Simulation summary

When the Sb₂Te (0001)/SrTiO₃ (110) interface is calculated with r2SCAN+rVV10 with HSE06 band edges (remark: this method failed a lab check: a barrier's change between two metals on one substrate), the electron injection barrier is 0.70 eV and the hole injection barrier is 2.63 eV.